DFT results

At the PBEsol+D3 level, Ba2GaSiZn2 [P-6m2] shows a N(E) within ~0.2 eV of E_F of 0.570 states/eV per atom.
According to r2SCAN meta-GGA, ordered Mg0.2Hg0.4Zn0.4Se [I-4m2] (remark: without LO-TO splitting) has a highest optical phonon frequency at Γ of 316 1/cm.
According to r2SCAN+SOC, V2IrC [R-3m] has a heat of formation of -0.63 eV/atom.
At the HSE06 hybrid DFT level, In3Ir2Ti3 [P-62m] shows a N(E) within ~0.2 eV of E_F of 0.173 states/eV per atom.
At the vdW-DF2 level, Ba2SiGeO6 [P21] shows a heat of formation of -2.87 eV/atom.
At the HSE06 hybrid DFT level, BiO4Sb [I41/a] (in the unit cell of BiVO4) shows a computed band gap of 3.79 eV.
At the DFT (PBEsol) level, N2TiZn [I-42d] shows a static dielectric constant κ of 15.4.
According to r2SCAN+D3(BJ)+SOC, ordered Ta1.5Nb0.5CSe2 [Cm] has a N(E) within ~0.4 eV of E_F of 0.209 states/eV per atom.
At the DFT (PBEsol) level, InRhSc4 [P4/mmm] shows a N(E) within ~0.2 eV of E_F of 1.126 states/eV per atom, a spin polarization around the Fermi energy of 17.51 %, a Hill shear modulus of 26.13 GPa, a modulus of elasticity (Hill average) of 70.27 GPa, a second-order elastic constant C11 of 119.7 GPa and a second-order elastic constant C12 of 52.50 GPa.
According to AM05, FeRh10Ru [C2/m] (remark: not the ground state) has a net magnetization of 0.27 μ_B/atom.
At the DFT (PBEsol) level, AgCuRhTa [F-43m] shows a heat of formation of 0.09 eV/atom.
At the r2SCAN meta-GGA level, CuHfSn [P4/nmm] shows a phonon-induced electrical resistivity parallel to the basal plane at 300 K of 21.71 μΩ-cm, a phonon resistivity ρ_ph parallel to c at T = 300 K of 31.12 μΩ-cm, an electron-phonon coupling constant λ of 0.431 and a mean free path l_e of conduction electrons at 300 K of 7.150 nm.